First-principles data

crystal & symmetry & system & method & result \\
\hline
In2Ir3S2 & No. 166 & - & DFT-r2SCAN & shear modulus 64.5 GPa; Young's modulus 166 GPa; Poisson ratio 0.29; density 11.4 g/cm³; hydrostatic bulk modulus 129 GPa; universal anisotropy index 0.26 \\
MoTiZrO6 & No. 7 & - & DFT-HSE06 & sizes of the largest moments within atomic spheres (Mo) 1.08 μB \\
Hf2RbCl9 & No. 13 & - & r2SCAN+rVV10 & mean Bader basin volume (Rb) 29.0 Å³; mean Bader basin volume (Hf) 11.6 Å³; mean Bader basin volume (Cl) 30.8 Å³ \\
GaAu4La5 & No. 123 & - & DFT-r2SCAN & colour CIELAB (L*) 83; colour CIELAB (a*) -4; colour CIELAB (b*) 9; colour CIELAB (C*) 10 \\
ScCeCl5 & No. 11 & - & r2SCAN+U & electron effective mass 42.00 m_e \\
Ru5W2TiB2 & No. 127 & 99Ru Mössbauer spectrum & DFT-r2SCAN & mean isomer shift against Ru metal -0.11 mm/s \\
TaRhO4 & No. 109 & - & DFT-r2SCAN & hole mass (in the ab plane) 1.7 m_e; hole mass (along c) 1.5 m_e \\
Mn2TeSe2 & Immm & - & DFT-r2SCAN & mean Bader basin volume (Mn) 11.8 Å³; mean Bader basin volume (Te) 37.1 Å³; mean Bader basin volume (Se) 28.7 Å³ \\
Co5NbSc2Si2 & No. 127 & - & DFT-r2SCAN & states at the Fermi level 0.34 per eV per atom \\
Ru2Si & No. 12 & - & DFT-r2SCAN & resistivity times mean free path along worst axis 37.0 ×10⁻¹⁶ Ω m² \\
Sn2ZnCa2 & No. 12 & - & DFT-r2SCAN & states at the Fermi level 0.21 per eV per atom \\
UNa2Br6 & No. 162 & - & DFT-HSE06 & calculated least direct gap 3.11 eV \\